- tetragonal ZnSrBa (P4/mmm): PET-MAD-S 1.6 (machine-learned potential) shear modulus (Hill average) 10.81 GPa, Young's modulus (Hill average) 26.45 GPa, elastic constant C11 34.65 GPa, elastic constant C12 5.10 GPa, elastic constant C13 9.42 GPa, elastic constant C33 26.50 GPa
- rhombohedral CuAuSr₂ (R3m): MACE-MPA-0 (machine-learned potential) shear modulus (Hill average) 10.09 GPa, Young's modulus (Hill average) 26.09 GPa, elastic constant C11 45.26 GPa, elastic constant C12 22.39 GPa, elastic constant C13 8.26 GPa, elastic constant C33 29.69 GPa
- monoclinic Ca₂O₂BrCl (C2/m): rVV10 shear modulus (Hill average) 11.81 GPa, Young's modulus (Hill average) 31.42 GPa, highest zone-centre vibration of the computed cell 809.1 cm⁻¹, energy of mixing from CaOCl and CaOBr in the C2/m structure -0.743 meV/atom, Poisson's ratio (Hill average) 0.331
- hexagonal V₄SiC₂P (P6̄m2): PET-OMAD-S (machine-learned potential) shear modulus (Hill average) 129.6 GPa, Young's modulus (Hill average) 322.8 GPa, elastic constant C11 333.9 GPa, elastic constant C12 110.3 GPa, elastic constant C13 172.0 GPa, elastic constant C33 337.4 GPa